Calculated properties

MoTcO₅ (No. 85); r2SCAN+U; mass per unit volume: 5.03 g cm⁻³; signed distance to the hull of all other phases (positive above): 67 meV per atom; density of states at the Fermi level: 0.16 per eV per atom
SbB₂O₄F (No. 1); r2SCANh; magnetization M: 0.00 Bohr magnetons per atom
RuBr₂Cl₂ (No. 65); r2SCAN+rVV10; ΔHf: -0.59 eV/atom
TlCoS₂ (No. 166); r2SCAN+rVV10; ΔHf: -0.43 eV/atom